First-principles data

With DFT (PBEsol), we obtain for FrAu2CuSe2 (francium gold copper selenide) (C2/m, monoclinic) a polycrystalline shear wave velocity of 0.968 km s⁻¹ and a θ_D from the mean sound velocity of 102.8 K.